rVV10 run on Se2I2BrCl (P1) finished: volume = 36.1 Å³ per atom
DFT-PBEsol run on lutetium palladium phosphide (LuPdP) (Amm2) finished: density of states within about 0.4 eV of the Fermi level = 0.373 states/eV per atom, highest zone-centre vibration of the computed cell = 366.9 cm⁻¹
DFT-r2SCAN run on Ru2Ni (P-3m1) finished: resistivity times mean free path, ρλ (in the basal plane) = 3.922 10⁻¹⁶ Ω m², resistivity times mean free path, ρλ (along c) = 5.664 10⁻¹⁶ Ω m²
SOGGA run on potassium tin hafnium selenide (K2SnHfSe4) (P2/m), under +3.38% shear between [100] and [010] finished: calculated band gap = 0.00 eV
DFT-PBEsol run on cubic antiperovskite Sr3SnO, (001) biaxial strain, ε = -2.4% finished: energy relative to the unstrained cell = 11.25 meV/atom, mean in-plane stress, positive in tension = -3.007 GPa
PET-MAD-S 1.6 (machine-learned potential) run on Ra4AsP3H4 (R3m) finished: volume = 26.6 Å³ per atom
TM run on Al3NPAs (P3m1) finished: volume = 17.4 Å³ per atom
DFT-PBEsol run on CuIn3P2Se2 (P-4m2) finished: shear modulus (Hill average) = 26.31 GPa, Young's modulus (Hill average) = 69.37 GPa, elastic constant C11 = 106.2 GPa, elastic constant C12 = 32.59 GPa, elastic constant C13 = 52.44 GPa, elastic constant C33 = 85.02 GPa
DFT (LDA) run on cesium magnesium silver telluride (CsMgAgTe2) (I-4m2) finished: volume = 30.5 Å³ per atom
N12 run on Ti6SeO5 (P-62m), +2% biaxial strain in the (10-10) plane finished: lowest optical phonon at the zone centre (negative if imaginary) = 169.1 cm⁻¹
DFT-r2SCAN run on hafnium tantalum germanide (HfTaGe4) (C2/m) finished: volume = 17.0 Å³ per atom
DFT-r2SCAN run on scandium rhodium copper silicide (ScRhCuSi) (F-43m) finished: volume = 14.2 Å³ per atom